Simulation summary

Co6BSiGe (P-6, No. 174) was studied in LDA, where its atomic volume equals 10 Å³/atom.
Sr2MgSb2 (Cmc21) was studied in HSE06, where its atomic volume equals 34 Å³/atom.
Within r2SCAN+D3(BJ), InAlS2Se (Cmc21, No. 36) is found to have an atomic volume of 23 Å³/atom.
Pd4Ga3Sn (R3, No. 146) was studied in PBEsol, where its atomic volume equals 15 Å³/atom.